First-principles data

When ordered SrIn₁.₅Ga₀.₅O₄ (space group R3̄m, no. 166) is calculated with r2SCAN+rVV10, the average electron effective mass is 0.30 m₀.